Simulation summary

DFT-r2SCAN gives the Y-Au-In compound Y2Au2In3 [C2/m] a calculated band-gap energy (incl. SOC) of 0.00 eV.